Simulation summary

PBEsol, harmonic gives Tl2TiF6 (space group Fm-3m) a lowest Γ-point optical phonon frequency (PBEsol, negative if imaginary) of -28 cm^-1, a highest Γ-point phonon frequency without LO-TO splitting (PBEsol) of 583 cm^-1, a min ωph(q) over cell-doubling q (PBEsol, < 0 if imaginary) of -14 cm^-1, a PBEsol frequency of the most unstable phonon mode (negative, or 0 if no mode is unstable) of -28 cm^-1 and an ω_max (PBEsol phonons) of 616 cm^-1.

PBEsol, harmonic gives calcium zirconium borate (CaZr(BO3)2) (space group R-3c) a lowest Γ-point optical phonon frequency (PBEsol, negative if imaginary) of 56 cm^-1, a highest Γ-point phonon frequency without LO-TO splitting (PBEsol) of 1227 cm^-1, a min ωph(q) over cell-doubling q (PBEsol, < 0 if imaginary) of 39 cm^-1, a PBEsol frequency of the most unstable phonon mode (negative, or 0 if no mode is unstable) of 0 cm^-1, an ω_max (PBEsol phonons) of 1370 cm^-1 and a mean vibrational frequency calculated with the PBEsol functional of 503 cm^-1.

PBEsol, harmonic gives SrHfO3 (space group R-3c) a lowest Γ-point optical phonon frequency (PBEsol, negative if imaginary) of -39 cm^-1, a highest Γ-point phonon frequency without LO-TO splitting (PBEsol) of 811 cm^-1, a min ωph(q) over cell-doubling q (PBEsol, < 0 if imaginary) of 57 cm^-1, a PBEsol frequency of the most unstable phonon mode (negative, or 0 if no mode is unstable) of -39 cm^-1 and an ω_max (PBEsol phonons) of 811 cm^-1.

PBEsol, harmonic predicts that KNi2S3 (space group R-3m) (element: Ni) has a lowest Γ-point optical phonon frequency (PBEsol, negative if imaginary) of 56 cm^-1, a highest Γ-point phonon frequency without LO-TO splitting (PBEsol) of 383 cm^-1, a min ωph(q) over cell-doubling q (PBEsol, < 0 if imaginary) of 23 cm^-1, a PBEsol frequency of the most unstable phonon mode (negative, or 0 if no mode is unstable) of 0 cm^-1, an ω_max (PBEsol phonons) of 383 cm^-1 and a mean vibrational frequency calculated with the PBEsol functional of 226 cm^-1.